Simulation summary

V$_{5}$MnFe$_{4}$ (P4/mmm), +3% biaxial strain in the (001) plane, other dimensions held by MGGAC (remark: doubtful) => density of states within about 0.2 eV of the Fermi level 0.774 states/eV per atom, spin polarisation near the Fermi level 27.17 %, largest spin moment on one atom 2.476 μB
TiPdZn$_{6}$ (C2/m) by r²SCAN => density of states within about 0.2 eV of the Fermi level 0.521 states/eV per atom
B2 TiIr, at 4 GPa by HSE06 => density of states within about 0.2 eV of the Fermi level 0.775 states/eV per atom
Sc$_{5}$Cu$_{4}$Al (P4/mmm) by HISS => density of states within about 0.2 eV of the Fermi level 0.488 states/eV per atom